Simulation summary

Calculations on BaSnF6 (barium hexafluorostannate) (space group P2/m) with r²SCAN yield a mean Sn-site bond distance (CN = 8) of 2.165 Å.
With PBE+D3(BJ), we obtain for SnP2 (space group P21/m) a mean Sn-site bond distance (CN = 8) of 3.063 Å.